Calculated properties

- Ni6CoAl (P4/mmm): EAM (force field) volume 11.5 Å³/atom
- plutonium(III) fluoride (P63/m, hexagonal): SevenNet-0 (machine-learned potential) volume 16.3 Å³/atom
- FPS3 (Pc, monoclinic), +2.4% biaxial strain in the (100) plane: r2SCAN+D3(BJ) volume 22.9 Å³/atom
- CoNi (P-3m1): DFT (r2SCAN) volume 10.6 Å³/atom
- FePt2Ni6 (C2/m): EAM (force field) volume 11.5 Å³/atom
- Ag3LaYZn (Cm, monoclinic): DFT (r2SCAN) volume 22.5 Å³/atom
- B2 iron monosilicide, -0.5% uniaxial strain along [001]: MS2 volume 10.3 Å³/atom
- Ba2AuCuAs2 (P-6m2), at 6 GPa: DFT (r2SCAN) volume 24.2 Å³/atom
- Cd7Ru3 (Im-3m, cubic): DFT (PBEsol) volume 19.9 Å³/atom
- Ir3SrZn2 (P6/mmm, hexagonal): SevenNet-0 (machine-learned potential) volume 18.1 Å³/atom
- CuFe4Hf (F-43m, cubic): DFT (PBEsol) volume 12.3 Å³/atom
- HfNbSe2Te2 (Cm, monoclinic): r2SCAN+D3(BJ) volume 26.1 Å³/atom